First-principles data

Within HSE06 with r²SCAN's spin-orbit shift, 1L-ZrSeS/1L-ZrS2 is found to have a computed Eg(ZrS2) of 1.98 eV and a computed Eg(ZrSeS) of 1.38 eV. In2Se3-oct on BiOI was studied in HSE06 with r²SCAN's spin-orbit shift, where its computed Eg(BiOI) equals 2.01 eV and its computed Eg(In2Se3-oct) equals 1.50 eV.